Simulation summary

An O atom (bonded to 1 Ga and 3 Zn at 1.93 to 2.15 Å) in amorphous Ga-Zn oxide (Ga:Zn = 1:2) (defect-free, quenched sample 2) was studied in HSE06 on r²SCAN geometries (remark: such values missed their lab check; a learned potential made the glass), where its ¹⁷O quadrupolar coupling constant C_Q equals 1.58 MHz. A Ga atom (neighbours O at 1.79, 1.87, 1.87 and 1.90 Å; nearest metal Ga at 3.03 Å; 4.38 Å from the defect) at an O vacancy (charge +1; the missing O was bonded to 1 In, 1 Ga and 2 Zn; nearest metals Ga at 1.8 Å, Zn at 2.2 Å, In at 2.5 Å, Zn at 2.6 Å and Zn at 3.2 Å) in amorphous In-Ga-Zn oxide (In:Ga:Zn = 1:1:4) was studied in HSE06 on r²SCAN geometries (remark: a learned potential made the glass; this form is never the stable one in HSE06), where its s-like net spin within the atom's PAW radius equals 0.006 electrons, its p component of the local spin magnetization in the PAW sphere equals 0.006 electrons and its spin-up minus spin-down d occupation in the atom's PAW sphere equals 0.002 electrons. Within optB88-vdW//rev-vdW-DF2, the reaction CH3C(CH2)CH3* → CH3C(CH)CH3* + H* on W(110) (remark: not checked against measurements) is found to have a reaction energy for separately adsorbed reactants and products of -0.45 eV. Within PBEsol + Boltzmann transport with a constant mean free path, Nb5Pt3O [P63/mcm] (r2SCAN structure) (remark: the same calculation in r2SCAN missed its lab check; the mean Hall coefficient's sign depends on the scattering that is assumed; may not be converged; so anisotropic that a polycrystal's value can lie far from the mean) is found to have a 295 K ordinary Hall coeff. (low field, B along a, − for electrons, + for holes) of 3.40 ×10⁻¹⁰ m³/C, a low-field ordinary RH (295 K, H ∥ c) of 11.5 ×10⁻¹⁰ m³/C and a directional mean of the ordinary Hall coefficient for ωcτ ≪ 1 at 295 K (RH < 0 for electrons) of 6.12 ×10⁻¹⁰ m³/C. Within transition-state theory on HSE06-D3(BJ)//r²SCAN+rVV10, the etch step (*Si)2(*SiH)SiF + HF(g) → (*Si)(*SiH)SiF2 + *SiH (HF breaking the Si-Si back bond; doped with As; As in place of a subsurface Si, two bonds from the site) on H-terminated Si(100)-(2×1) (one H per dimer atom) (simulation cell of 1.18 nm²) (remark: r2SCAN+rVV10 missed its lab check on barriers; a lower path may exist; a state is metallic, and so sensitive to the k-mesh; for very heavy doping, and the dopant's effect is uncertain by about 0.1 eV; its electronic state is in doubt) is found to have a log10 of the rate of passage through the TS in s⁻¹ per free site from the gas-phase reactant at 1 Torr and 25 °C of -19.7, a log10 of the rate of passage through the TS in s⁻¹ per free site from the gas-phase reactant at 1 Torr and 250 °C of -9.8, a log10 of the rate of passage through the TS in s⁻¹ per free site from the gas-phase reactant at 1 Torr and 600 °C of -4.5, a log₁₀[k(25 °C)/s⁻¹] for reaction from the adsorbed complex of -15.1, a log₁₀[k(250 °C)/s⁻¹] for reaction from the adsorbed complex of -3.4 and a log₁₀[k(600 °C)/s⁻¹] for reaction from the adsorbed complex of 2.9. Within a mean-field microkinetic model on RPBE//rev-vdW-DF2 (worse than guessing on published processes), thermal (plasma-free) ALD of Ru on Ru(0001), RuCl4 + H2O chemistry (doses: 10 Pa for 2 s then 100 Pa for 10 s, with 5 s purges) (remark: this model missed its lab check; no growth of Ru; that may be false, as this functional puts deposition too far uphill) is found to have a net per-cycle Ru growth at 100 °C of 0.00 atoms/nm², a net per-cycle Ru growth at 200 °C of 0.00 atoms/nm², a net per-cycle Ru growth at 300 °C of 0.00 atoms/nm² and a net per-cycle Ru growth at 400 °C of 0.00 atoms/nm². Within PBEsol + Boltzmann transport with a constant relaxation time, NiAs-type IrSb (r2SCAN-optimized geometry) (remark: the same calculation in r2SCAN missed its lab check on Hall coefficients for a constant mean free path; the lattice has imaginary phonons at 295 K in one or more functionals; a component's sign depends on the scattering that is assumed) is found to have a 295 K ordinary Hall coeff. (low field, B along a, − for electrons, + for holes) of 0.328 ×10⁻¹⁰ m³/C, a low-field ordinary RH (295 K, H ∥ c) of 1.89 ×10⁻¹⁰ m³/C and a directional mean of the ordinary Hall coefficient for ωcτ ≪ 1 at 295 K (RH < 0 for electrons) of 0.847 ×10⁻¹⁰ m³/C. a single In-for-Al substitution 2.1 Å under the mixed Al–Co termination of CoAl(110) was studied in r²SCAN+rVV10 on rescaled rev-vdW-DF2 geometries (remark: the same calculation in rev-vdW-DF2 missed its lab check on pure metals; the slab may have a lower magnetic state; run without spin, though it may be magnetic), where its substitution energy E_sub with InH3 gas minus 3/2 H2 as the In reservoir and solid Al as the Al reservoir equals 0.23 eV and its E_seg (vs. equivalent site 4.1 Å deep, negative when this site is preferred) equals -0.03 eV. Within HSE06 on r²SCAN geometries, an O atom (bonded to 2 In and 1 Zn; 2.69 Å from the defect) at an O vacancy holding one H (charge +1; as H on metal; the missing O was bonded to 2 In and 1 Zn; nearest metals Zn at 1.9 Å, In at 1.9 Å, In at 2.1 Å, Zn at 3.4 Å and Zn at 3.5 Å) in amorphous In-Zn oxide (In:Zn = 1:1) (remark: such values missed their lab check; a learned potential made the glass) is found to have a ¹⁷O quadrupolar coupling constant C_Q of 4.65 MHz. Within r²SCAN, an In atom (bonded to 6 O; 3.74 Å from the defect) at an O vacancy (charge +2; the missing O was bonded to 1 In, 1 Ga and 2 Zn; nearest metals Zn at 2.4 Å, Zn at 2.4 Å, Ga at 2.6 Å, Zn at 3.3 Å and Ga at 3.4 Å) in a-In–Ga–Zn–O with cation ratio In:Ga:Zn = 1:1:2 (remark: not checked against measurements; a learned potential made the glass; includes a lasting rearrangement of the glass; without the cell's charged background, about 0.2 eV higher per unit of positive charge; with the core hole its sign may differ) is found to have an initial-state chemical shift of the In 1s binding energy from its mean in the defect-free film of -0.27 eV and an In 1s binding energy shift in the initial-state approximation, relative to the same atom without the defect of -0.02 eV. Within rev-vdW-DF2//r²SCAN+rVV10, the reaction MoCl5 → MoCl4* + Cl* at a full inhibitor layer of iodoethane (bound by EtI + H* → C2H5* + HI; 4.5 per nm²), less one molecule per cell, on amorphous Al2O3 film surface with an areal OH density of 7.2/nm² (A = 1.11 nm² per cell) (remark: not checked against measurements; a product has no bond to the surface, and might desorb; a surface atom is drawn up, over an unknown barrier; one patch of a glass that a learned potential made; other bonds change too; the slab has a lower form) is found to have a reaction energy with the products still adsorbed, referenced to the separated reactants of -1.67 eV. The mean line of the regular Ge atoms inside the Ge in a stack of SiO2-on-germanium system with (001) substrate orientation was studied in r²SCAN ΔSCF on HSE06 geometries (remark: one small model of the interface), where its difference of the Ge 2p binding energy from that of gaseous GeH4 (the solid's counted from the valence band maximum of Ge, and the gas's from the vacuum level) equals -7.43 eV.